With r2SCAN meta-GGA, we obtain for Li$_2$S$_5$O$_{16}$ [C2/c, no. 15] a conduction-band density-of-states effective mass of 0.99 mₑ, a CB effective density of states at room temperature of 2.5e+19 per cm³, an energy separation between the two lowest conduction bands of 0.36 eV, a m$_h$* (DOS) of 30 mₑ, an effective density of states for holes at room temperature of 4.1e+21 per cm³ and an energy separation ΔE to the next valence band of 0.00 eV.

Calculations on CmBO3 [Pnma] with r2SCAN meta-GGA yield a conduction-band density-of-states effective mass of 12 mₑ, a CB effective density of states at room temperature of 1e+21 per cm³, a separation between the lowest conduction band and the next one of the same spin of 0.00 eV, a m$_h$* of 1.3 mₑ, a m$_h$* (DOS) of 1.9 mₑ and an effective density of states for holes at room temperature of 6.5e+19 per cm³.